Fe3Pd [P2/m] | PET-OMat-S (machine-learned potential) | bulk modulus: 154 GPa
MoNi7 [Fm-3m] | MS-PBEl (remark: doubtful) | volume: 11.1 Å³ per atom